{"formula": "Sc4Fe", "sg": "I4/m, #87", "case": "uniaxial [001] strain of +1.5%", "xc": "PET-OMat-S (machine-learned potential)", "volume [Å^3/atom]": 21.2}